| Crystal | Symmetry | System | Method | Result |
|---|---|---|---|---|
| Ti2VSi3 | Amm2, no. 38 | - | HSE06 | computed bandgap energy 0.00 eV |
| Ti5NbCo6 | C2/m, no. 12 | Fe at the Co position (next to 5 Co, 2 Nb and 6 Ti), 1 in 12 | BEEF-vdW | electronic density of states near the Fermi level (within about 0.4 eV) 0.955 states/eV per atom |